Calculated properties

formula; space group; system; method; remark; σ_true at 15% tensile strain [GPa]; σ_true at 15.8% tensile strain [GPa]; σ_true at 16.5% tensile strain [GPa]; σ_true at 18% tensile strain [GPa]
gallium arsenide; F-43m; uniaxial strain ε_zz, z ⊥ (111), ε_xx = ε_yy = ε_xy = 0; RPBE; past the first instability in r2SCAN; 9.37; 9.16; 8.94; 8.36